Simulation summary

formula	system	functional	remark	segregation energy from a substitutional site in bulk CuAl2 (negative if bound) [eV]
Ge_Al at the (112)[1-10] symmetric tilt grain boundary in θ-CuAl2	solute on the Al site 2.0 Å away from the interface plane, boundary area of 0.83 nm² per solute atom	r²SCAN	not checked against measurements	0.05
Cl substituting for Al at the coincidence θ-CuAl2–TaN interface (Al-terminated CuAl2(001), Ta-terminated WC-type TaN(0001))	substituting on the most open Al site, one solute atom per 1.08 nm², matched at 3:15 surface cells, rotated by 15°, TaN strained by 0.1% and -3.7%	r²SCAN	not checked against measurements; an idealized interface, with no sites tried inside the TaN	-0.17